* Gd2GeAt2 (space group P-3m1): r2SCAN+rVV10 formation energy -1.2 eV per atom
* Y0.733Ba0.267Si (space group Cmcm), random alloy: DFT-r2SCAN formation energy -0.7 eV per atom
* BaSrPtAl (space group R3m): r2SCAN+rVV10 formation energy -0.6 eV per atom
* (Sr$_x$Ca$_{1-x}$)$_2$CuO$_3$ (x = 0.9) (space group Immm), random-alloy phase: DFT-r2SCAN formation energy -2.3 eV per atom
* C$_{20}$H$_{14}$N$_2$O$_2$ (space group P-1): r2SCAN+rVV10 formation energy -0.1 eV per atom
* In$_x$Y$_{1-x}$N (x = 0.633) (space group P6$_3$mc), random-alloy phase: DFT-r2SCAN formation energy -0.7 eV per atom
* SmMnSi$_2$ (space group Cmcm): DFT-r2SCAN formation energy -0.7 eV per atom
* Mo1.25V3.75Si3 (space group I4/mcm), random alloy: DFT-r2SCAN formation energy -0.6 eV per atom
* 4Ha-NbSe$_2$: r2SCAN+rVV10 formation energy -1.0 eV per atom
* Al$_3$RuC$_3$ (space group R-3m), random-alloy phase: DFT-r2SCAN formation energy 0.1 eV per atom
* BaSi(PO$_4$)$_2$ (space group C2/m): DFT-r2SCAN formation energy -2.8 eV per atom
* Ba2SrZn2Ge2 (space group R-3m): r2SCAN+rVV10 formation energy -0.5 eV per atom
* Hf6C5 (space group C2/m): DFT-r2SCAN formation energy -1.0 eV per atom
* Mn0.75Fe0.25Sn2 (space group I4/mcm), random alloy: DFT-r2SCAN formation energy 0.0 eV per atom
* Y0.5Sc0.5VO4 (space group I41/a), random alloy: DFT-r2SCAN formation energy -3.2 eV per atom
* Ag2ZnGeSe4 (space group I-4): DFT-r2SCAN formation energy -0.4 eV per atom